First-principles data

Q: What does r2SCAN meta-GGA give for NbN (R3m, rhombohedral)?
A: The resistivity–mean free path product in the basal plane is 12.61 10⁻¹⁶ Ω m² and the ρ × λ parallel to the c axis is 32.38 10⁻¹⁶ Ω m².